Calculated properties

compound, space group, system, method, remark, result, experiment
Pb₅SrTe₆, "C2/m, monoclinic", keeping the SrCa₅Te₆ lattice, HSE06, -, calculated bandgap energy 1.5 eV, -
CrV₆Ge, "Pm3̄, cubic", at a pressure of 3 GPa, r2SCAN, -, cell volume per atom 13 Å^3/atom, -
Au₇Fe, "Fm3̄m, cubic", -, MACE-MPA-0 (machine-learned potential), -, frequency of the lowest Γ-point optical mode (negative values denote imaginary frequencies) 28.40 1/cm, -
RuBa₂LiO₆, "Fm3̄m, cubic", -, SevenNet-0 (machine-learned potential), without LO-TO splitting, highest optical phonon frequency at Γ 667 1/cm, -
Mn₂UGe₂, "I4/mmm, tetragonal", "+3.6% biaxial strain parallel to (001), zero out-of-plane strain", HSE06, doubtful, strain energy per atom 26.01 meV per atom; average in-plane stress (tensile positive) 5.257 GPa, -
krypton(II) fluoride (KrF₂), "I4/mmm, tetragonal", at a pressure of 4 GPa, rVV10, -, cell volume per atom 16 Å^3/atom, -
CoGe4, P3121, -, BEEF-vdW, -, formation enthalpy 0.0 eV atom⁻¹, -
BeSnPb₂Te₄, "C2/m, monoclinic", -, SevenNet-l3i5 (machine-learned potential), without LO-TO splitting, highest optical phonon frequency at Γ 477 1/cm, -
TiGd₃O, "P4̄m2, tetragonal", -, PBEsol, doubtful, formation enthalpy -1.1 eV atom⁻¹, -
Li2MnSnS4, Pc, -, r2SCAN+rVV10, -, formation enthalpy -1.1 eV atom⁻¹, -
C7H4Br2Se, P21/m, -, HSE06+D3(BJ), -, CBM effective mass 1.28 m_e, -
MoTaCr₂C₄, "Pmm2, orthorhombic", under uniaxial strain of +0.75% in the [010] direction, MACE-MPA-0 (machine-learned potential), -, cell volume per atom 10 Å^3/atom, -
AlYCO, "P6₃mc, hexagonal", -, revTPSS, -, cell volume per atom 13 Å^3/atom, -
CrMo₂W₂N₅, "P3m1, trigonal", at a pressure of 15 GPa, PBEsol, -, calculated bandgap energy 0.0 eV, -
InPdLi₂, "F4̄3m, cubic", -, vdW-DF-cx, -, formation enthalpy -0.4 eV atom⁻¹, -
Y₃As₂Bi, "P3̄m1, trigonal", P3m1 atomic arrangement with 33% mixed pairs, MACE-MPA-0 (machine-learned potential), -, stiffness matrix element C44 52.68 GPa; highest Γ-point phonon frequency of the simulation cell 192.8 1/cm; Voigt-Reuss-Hill Poisson ratio ν_VRH 0.257; polycrystalline P-wave velocity 4.260 km s⁻¹; transverse acoustic velocity vT in polycrystalline form 2.436 km s⁻¹; θD from elastic constants 268.7 K, -
SnPbK₂GeS₄, "Cm, monoclinic", -, r2SCAN, -, average distance from the S site to its first coordination shell 2.827 angstrom, -
Pb2Ti2O5, P4/mmm, -, SevenNet-l3i5 (machine-learned potential), without LO-TO splitting, highest optical phonon frequency at Γ 628 1/cm, -
AlCuNd, "P6̄2m, hexagonal", -, WC, -, magnetic moment 1.2 μB per atom, "saturation moment per atom 0.6 μB (Fe2P type, printed per rare-earth atom)"
hafnium(III) nitride (HfN), "P6₃/mmc, hexagonal", under uniaxial strain of -0.75% in the [0001] direction, PBEsol, -, calculated bandgap energy 0.0 eV, "unstrained HfN (Fm-3m): band gap 0 eV (a metal, no gap)"
Ca₃GeO₅, "P4̄3m, cubic", -, AM05, -, CBM effective mass 0.43 m_e, -
SnCs₂Cl₄I₂, "I4/mmm, tetragonal", -, revTPSS, -, median ħω of optical transitions 7.738 eV, -
Fe₃CoN₄, "Fmm2, orthorhombic", -, r2SCAN, -, cell volume per atom 9 Å^3/atom, -
MgLi₂I₄, "Imma, orthorhombic", -, PBEsol, -, total energy with respect to the Cmmm-ordered phase 54.08 meV per atom; reciprocal of the direction-averaged inverse hole effective mass 0.762 m_e, -